Simulation summary

silicon (Fd-3m, No. 227), ordered substitutional alloy with Be occupying 1/16 of the Si sites, electrically neutral F-43m cell of Si15Be, shear loading along [11-2] on (111), fully relaxed apart from the imposed shear; DFT-r2SCAN; strain normal to the plane (at 42% shear strain) -1.8 %